Calculated properties

formula, symmetry, system, theory, remark, result, experiment
AsAu2Cs3KP, "Pm, No. 6", -2% biaxial strain parallel to (001), r2SCAN meta-GGA, doubtful, "average electronic part of the relative permittivity 6.338; n_avg (long-wavelength limit, mean over directions) 2.518", -
Ag3S3SeV, "R3m, No. 160", -, DFT (PBEsol), doubtful, "average electronic part of the relative permittivity 6.455; n_avg (long-wavelength limit, mean over directions) 2.541", -
tetragonal scheelite bismuth vanadate, -, -, N12, -, "average electronic part of the relative permittivity 6.893; n_avg (long-wavelength limit, mean over directions) 2.626; birefringence (ne − no) -0.224", "BiVO4 (phase not stated): refractive index 2.45 (at 670 nm, mean index)"
Al4Si4AsP3, Cm, -, r2SCAN meta-GGA, -, "average electronic part of the relative permittivity 9.112; n_avg (long-wavelength limit, mean over directions) 3.019", -
CdCs2O4Zr, "I-4, No. 82", -, DFT (PBEsol), -, "average electronic part of the relative permittivity 3.572; n_avg (long-wavelength limit, mean over directions) 1.890; birefringence (ne − no) -0.051", -
AgCd2InS4, "I-42m, No. 121", -4.5% biaxial strain parallel to (001), HLE16, -, "average electronic part of the relative permittivity 4.608; n_avg (long-wavelength limit, mean over directions) 2.147", -
CuScSe2, "P-421m, No. 113", -, r2SCAN+D3(BJ), doubtful, "average electronic part of the relative permittivity 11.00; n_avg (long-wavelength limit, mean over directions) 3.317", -
Cs3I4Rb, "Cmmm, No. 65", constrained to the Cs3RbBr4 lattice, DFT (PBEsol), -, "average electronic part of the relative permittivity 3.249; n_avg (long-wavelength limit, mean over directions) 1.802", -
CdF6SrZn, "P312, No. 149", +1% biaxial strain parallel to (0001), r2SCAN+D4, -, "average electronic part of the relative permittivity 2.207; n_avg (long-wavelength limit, mean over directions) 1.486; birefringence (ne − no) -0.043", -
Br2F2KRb, "I4mm, No. 107", -, r2SCAN+D4, -, "average electronic part of the relative permittivity 2.695; n_avg (long-wavelength limit, mean over directions) 1.641; birefringence (ne − no) 0.407", -
H6Mg2Sr, "P4/mmm, No. 123", external pressure of 8 GPa, DFT (PBEsol), -, "average electronic part of the relative permittivity 3.968; n_avg (long-wavelength limit, mean over directions) 1.992; birefringence (ne − no) -0.134", -
Cs2Pb2I2Cl3Br, Amm2, -, DFT (PBEsol), -, "average electronic part of the relative permittivity 4.809; n_avg (long-wavelength limit, mean over directions) 2.193", -